DFT results

We ran rev-vdW-DF2 on Ru(acac)(CO)2 adsorbed on Ru(0001) (acac: acetylacetonate) and found that its shortest bond from adsorbate Ru to surface Ru is 2.49 angstrom, its nearest-neighbour C_ads–Ru_surf distance is 2.02 angstrom, its nearest-neighbour O_ads–Ru_surf distance is 2.05 angstrom, its d_max(C-C) within the adsorbate is 1.52 angstrom, its longest intra-adsorbate Ru-O bond length is 2.14 angstrom and its longest intra-adsorbate C-O bond length is 1.43 angstrom.